DFT results

HLE17 gives a neutral O monovacancy (site 1 of 2) in Ba2AgB2O6 (C2/m) (66-atom supercell) a near-Fermi-level density of states (DOS, window half-width ≈ 0.4 eV) of 0.126 states/eV per atom.

r2SCAN+SOC gives Nb on the Hf site (6-fold site) in hafnium silicide Hf3Si2 (P4/mbm) (dopant: Nb, 8.33%) a near-Fermi-level density of states (DOS, window half-width ≈ 0.4 eV) of 0.588 states/eV per atom.

OFR2 predicts that 1T-NbS2 has a near-Fermi-level density of states (DOS, window half-width ≈ 0.4 eV) of 0.535 states/eV per atom.

HSE06 predicts that a sheet of NbWS3Se has a near-Fermi-level density of states (DOS, window half-width ≈ 0.4 eV) of 0.288 states/eV per atom.

optB88-vdW predicts that the hafnium zirconium titanium nitride Hf2ZrTi3N6 (Cm) has a near-Fermi-level density of states (DOS, window half-width ≈ 0.4 eV) of 0.385 states/eV per atom.

HSE12s gives Ag substituting for Pt (site 1 of 3) in Ba2Pt4Ga3Sb (C222) (1 in 12) a near-Fermi-level density of states (DOS, window half-width ≈ 0.4 eV) of 0.326 states/eV per atom.

PBEsol gives ordered Ba0.5Ca0.5Mg0.5Zn0.5 (F-43m) a near-Fermi-level density of states (DOS, window half-width ≈ 0.4 eV) of 0.836 states/eV per atom.

LDA predicts that Cd on the Pd site (next to 4 Ag and 8 Pd) in Pd3Ag intermetallic (Cmmm) (substitution level 1/27) has a near-Fermi-level density of states (DOS, window half-width ≈ 0.4 eV) of 1.051 states/eV per atom.